| compound | symmetry | theory | remark | formation energy per atom [eV per atom] |
|---|---|---|---|---|
| Ta₂AlLuO₈ | P2 | SCAN | doubtful: it includes the strain energy of another functional's geometry | -3.34 |
| Sn₄Y₃ | Cmcm | SG4 | - | -0.81 |